Formula, Case, Theory, Remark, Result
anatase (TiO2), Ca-on-Ti substitution (Ca_Ti), DD-RSH-CAM, this charge state isn't settled, "distance from the Ca atom to its nearest neighbour, O (charge +2) 2.12 Å; displacement of the Ca atom from the lattice site (charge +2) 0.04 Å"
a single Al adatom on Pt(111) under 3% of biaxial tension, -, transition-state theory on PBEsol, "not checked against measurements; the prefactor is assumed, and may be tenfold off", rate per path of exchange with a surface atom (25 °C) 6.0 s⁻¹; rate per path of exchange with a surface atom (100 °C) 1500 s⁻¹; rate per path of exchange with a surface atom (250 °C) 840000 s⁻¹; rate per path of exchange with a surface atom (400 °C) 2.8e+07 s⁻¹
a-In-Zn-O (cation ratio In:Zn = 1:3), "O atom (bonded to 2 In and 2 Zn at 1.98 to 2.37 Å), quenched, defect-free, sample ID 6", LAK on r2SCAN geometries, such values missed their lab check; a learned potential made the glass, quadrupole coupling C_Q of ¹⁷O -2.29 MHz
charge-compensated Tm-doped tetragonal Hf0.5Zr0.5O2 (P42/nmc) with Tm on 6.25% of cation sites and vacancies on 1.56% of O sites, "fully relaxed Hf15Zr15Tm2O63 supercell, one special quasi-random structure", r2SCAN+rVV10, this method missed its lab check, energy relative to the polar Pca21 phase 20.5 meV per formula unit
"CH3CH(CH3)OH(a) → CH3C(CH3)OH(a) + H(a) on Ru(0001) precovered with 1.3 2,3-dimethylbutadiene/nm²", "1.59 nm² cell, dmbd: 2,3-dimethylbutadiene", harmonic transition-state theory on rev-vdW-DF2, "this method missed its lab check on clean surfaces' barriers; may be too fast, as any rise to the separated fragments isn't counted", log10 of the forward rate constant in s⁻¹ (200 °C) 5.0; log10 of the forward rate constant in s⁻¹ (300 °C) 6.3; log10 of the forward rate constant in s⁻¹ (400 °C) 7.2
bare (100)-oriented silicon surface with asymmetric dimers in a primitive (2×2) pattern, "F atom (bonded to Ta, and to Si of the surface) of intact adsorbed TaF5, at a coverage of 0.85/nm²", HSE06 ΔSCF on r2SCAN+rVV10 geometries, "not checked against measurements; partly dissociated, with a bond stretched by over 18%", "core-level F 1s binding-energy shift (relative to F bonded to Ta in gaseous TaF5, a mean over 5 such atoms) -1.94 eV"
the aqueous cleavage of the Si-H bond of Si(SiH3)F2-H (a cluster model of silicon) by water (helped by H3PO4), "3 further explicit waters, etchant at 1 mol/L, associative path", ωB97M-V/SMD//B3LYP-D4, this method missed its lab check, "Gibbs energy barrier at 25 °C (largest rise from the reactants or any minimum reached first) 72.0 kJ/mol; log10 of the Eyring rate per bond in s⁻¹ (25 °C, 1 mol/L of etchant) 0.2; log10 of the second-order Eyring rate constant per bond in L mol⁻¹ s⁻¹ (25 °C, dilute limit) 0.2"
amorphous oxide with a metal composition of In:Ga:Zn = 4:2:3, "O atom (bonded to 1 In and 2 Zn; to 2 In and 2 Zn without the defect; 2.80 Å from the defect) at an O vacancy with one H 2.7 Å away (charge -1; as H on metal; the missing O was bonded to 1 In, 1 Ga and 1 Zn; the metals nearest to the vacant site are Zn at 1.8 Å, In at 1.8 Å, In at 2.8 Å, In at 2.9 Å and Ga at 3.1 Å)", DFT (r2SCAN), "such values missed their lab check; a learned potential made the glass; metals trap two of the electrons, and in HSE06 such forms are almost never as stable as charge +1", quadrupole coupling C_Q of ¹⁷O -2.41 MHz; field-gradient asymmetry η 0.79
"aqueous conversion of [Mg(C6H5O7)(OH)(H2O)2]²⁻ (octahedral, singlet, ligand bound by 1 alcohol OH and 2 carboxyl O, protonated at coordinated alcohol O) to [Mg(C6H5O7)(OH)(H2O)3]²⁻ (octahedral, singlet, ligand bound by 1 alcohol OH and 1 carboxyl O, protonated at coordinated alcohol O)", "balanced by liquid water; ligand, in any protonation state: citrate", r2SCAN-D4/SMD//B3LYP-D4 with no outer waters, not checked against measurements, standard Gibbs energy change at 25 °C 20.4 kJ/mol
β-Ga2O3, "vacancy-Ca pair (V_Ga–Ca_Ga), charge -1, spin 1/2, on the Ga site with 4 O at a mean 1.84 Å and the Ga site with 6 O at a mean 2.00 Å, about C1 symmetry, nucleus: Ga with 4 O at 1.80 to 1.97 Å, 2.71 Å from the atom with the most spin", r2SCAN on HSE06 geometries, the isotropic part lacks core polarization; in a test radical the isotropic part was over 25% off the all-electron value, isotropic ⁶⁹Ga hyperfine coupling a -55.9 MHz; axial ⁶⁹Ga hyperfine coupling b (A∥ = a + 2b) -1.96 MHz
low quartz SiO2(10-10) with 7.6 vicinal hydroxyls per nm², "Cl atom (bonded to Al; accepting an H bond from O) of intact adsorbed AlMe2Cl, at a coverage of 0.76/nm²", PBEsol ΔSCF on r2SCAN+rVV10 geometries, not checked against measurements, core-level Cl 2p3/2 binding-energy shift (relative to Cl bonded to Al in gaseous AlMe2Cl) -0.96 eV
[Hg(SO4)(H2O)5](aq) ⇌ [Hg(SO4)(OH)(H2O)2]⁻(aq) + 2 H2O + H⁺(aq), "ligand, in any protonation state: sulfate", ωB97M-V/C-PCM//B3LYP-D4 with no outer waters and a literature proton hydration energy, the same calculation in ωB97M-V/SMD missed its lab check, pKa at 25 °C -1.8